Computed values

compound; system; functional; largest Cl-Y-O angle [degrees]
gaseous YCl3(OH2); name: aquatrichloroyttrium; ωB97X-D3(BJ); 110